Crystal	Symmetry	Case	Method	Remark	Result
Al7GaN8	No. 8	point defect Pd_i, atomically ordered alloy	r2SCAN	the spin is unsure; a lower state may be missing	number of unpaired electrons (q = -2) 0.0; Pd local moment for q = +3 (PAW sphere) 0.36 Bohr magnetons; Pd local moment for q = +2 (PAW sphere) 0.90 Bohr magnetons; Pd local moment for q = +1 (PAW sphere) 0.49 Bohr magnetons; Pd local moment for q = -1 (PAW sphere) 0.01 Bohr magnetons
cubic La2O3	Ia-3	B on O's site	r2SCAN	-	number of unpaired electrons (q = +5) 0.0; number of unpaired electrons (q = +4) 1; number of unpaired electrons (q = +3) 0.0; number of unpaired electrons (q = +2) 1; number of unpaired electrons (q = 0) 1; number of unpaired electrons (q = -1) 0.0
AlIn3As4	No. 215	point defect Pd_In, atomically ordered alloy	r2SCAN+rVV10	the spin is unsure	number of unpaired electrons (q = 0) 1
GaAl3P4	P-43m	Li on Ga's site, an ordered alloy	r2SCAN	the spin is unsure	number of unpaired electrons (q = +4) 0.0; number of unpaired electrons (q = 0) 2; number of unpaired electrons (q = -1) 1; number of unpaired electrons (q = -2) 0.0
cuprite Cu2O	-	point defect Sc_Cu	r2SCAN	-	number of unpaired electrons (q = +2) 0.0; number of unpaired electrons (q = +1) 1; number of unpaired electrons (q = 0) 0.0; Sc local moment for q = +1 (PAW sphere) 0.02 Bohr magnetons
Al3YN4	No. 8	point defect Ru_i, atomically ordered alloy	r2SCAN	a lower state may be missing; the spin is unsure; the guest may have taken a host atom's site	number of unpaired electrons (q = +1) 1; Ru local moment for q = +1 (PAW sphere) 0.81 Bohr magnetons
AlGa7As8	No. 216	point defect Pb_Ga, atomically ordered alloy, substitution at the 4a Wyckoff site, 4 neighbouring As atoms, average site–As distance 2.46 Å	r2SCAN	-	number of unpaired electrons (q = +1) 0.0; number of unpaired electrons (q = 0) 1; Pb local moment for q = 0 (PAW sphere) 0.09 Bohr magnetons
ferroelectric NbLiO3	No. 161	point defect Ir_Nb	r2SCAN	the spin is unsure	number of unpaired electrons (q = -2) 0.0; Ir local moment for q = +3 (PAW sphere) 0.45 Bohr magnetons; Ir local moment for q = +2 (PAW sphere) 0.96 Bohr magnetons; Ir local moment for q = +1 (PAW sphere) 1.49 Bohr magnetons; Ir local moment for q = 0 (PAW sphere) 1.12 Bohr magnetons; Ir local moment for q = -1 (PAW sphere) 0.63 Bohr magnetons
wurtzite BeO	P63mc	Nb on Be's site	r2SCAN	the spin is unsure	number of unpaired electrons (q = -4) 1; Nb local moment for q = +2 (PAW sphere) 0.77 Bohr magnetons; Nb local moment for q = +1 (PAW sphere) 1.50 Bohr magnetons; Nb local moment for q = -2 (PAW sphere) 0.57 Bohr magnetons; Nb local moment for q = -4 (PAW sphere) 0.52 Bohr magnetons
AlInP2	No. 115	point defect Bi_P	r2SCAN	-	number of unpaired electrons (q = +1) 1; number of unpaired electrons (q = 0) 0.0; Bi local moment for q = +1 (PAW sphere) 0.32 Bohr magnetons
Al7BN8	Cm	As on N's site, an ordered alloy, on the 2a site with 1 B + 3 Al neighbours at a mean 1.83 Å	r2SCAN	a lower state may be missing	number of unpaired electrons (q = +6) 0.0
Al3InP4	No. 215	point defect Cu_In, atomically ordered alloy	r2SCAN	the spin is unsure	number of unpaired electrons (q = -1) 1; number of unpaired electrons (q = -2) 0.0; Cu local moment for q = -1 (PAW sphere) 0.29 Bohr magnetons
hexagonal GeO2	-	point defect Bi_Ge	r2SCAN	-	number of unpaired electrons (q = +1) 0.0; number of unpaired electrons (q = 0) 1; number of unpaired electrons (q = -1) 0.0; Bi local moment for q = 0 (PAW sphere) 0.08 Bohr magnetons
TiZrPb2O6	No. 160	point defect Pd_Zr	r2SCAN	the spin is unsure	number of unpaired electrons (q = 0) 0.0; number of unpaired electrons (q = -2) 2; number of unpaired electrons (q = -4) 0.0
Al3InAs4	No. 215	point defect C_i, atomically ordered alloy	r2SCAN	the spin is unsure; a lower state may be missing	number of unpaired electrons (q = +1) 1; number of unpaired electrons (q = 0) 0.0; number of unpaired electrons (q = -1) 1; number of unpaired electrons (q = -2) 0.0; C local moment for q = +1 (PAW sphere) 0.37 Bohr magnetons; C local moment for q = -1 (PAW sphere) 0.36 Bohr magnetons
zircon (ZrSiO4)	-	point defect Cd_Si	r2SCAN	-	number of unpaired electrons (q = +2) 0.0; number of unpaired electrons (q = +1) 1; number of unpaired electrons (q = -1) 1; number of unpaired electrons (q = -2) 0.0; Cd local moment for q = +1 (PAW sphere) 0.00 Bohr magnetons; Cd local moment for q = -1 (PAW sphere) 0.14 Bohr magnetons